Q: What does mBEEF give for RhPtAl<sub>2</sub> in Pmmm, orthorhombic?
A: The heat of formation is -1.2 eV per atom.

Q: What does MS2 give for TiNbGe in P-62m, hexagonal?
A: The heat of formation is -0.6 eV per atom.

Q: What does r2SCAN+D4 give for Li4AuBr5 in R3m?
A: The heat of formation is -1.5 eV per atom.

Q: What does OFR2 give for TiPt in Cmcm, orthorhombic (remark: doubtful: it includes the strain energy of another functional's geometry)?
A: The heat of formation is -0.9 eV per atom.

Q: What does PET-OMAD-S (machine-learned potential) give for In<sub>4</sub>C<sub>2</sub>SSe in I-4, tetragonal?
A: The heat of formation is 0.2 eV per atom.

Task: estimate the PBEsol result for Rb<sub>2</sub>KTcO<sub>4</sub> in I-4, tetragonal.
Answer: heat of formation -1.6 eV per atom

Q: What does LDA give for Mg<sub>2</sub>Zn<sub>2</sub>CdS<sub>5</sub> in Cm, monoclinic (remark: doubtful: it includes the strain energy of another functional's geometry)?
A: The heat of formation is -1.1 eV per atom.

Q: What does r2SCAN give for In<sub>2</sub>B<sub>2</sub>As<sub>3</sub>Sb in Cm, monoclinic?
A: The heat of formation is 0.1 eV per atom.